Simulation summary

CePuO4 in R-3m by r²SCAN => enthalpy of formation -3.65 eV/atom